First-principles data

* Cl solute at the fcc Ir Σ5 (001) twist boundary, substituting for Ir, 2.71 solute atoms per nm²: DFT (r2SCAN) shortest Cl-Ir distance 2.24 Å, Bader charge of the Cl solute -0.36 e, expansion normal to the boundary, relative to the clean one 0.06 Å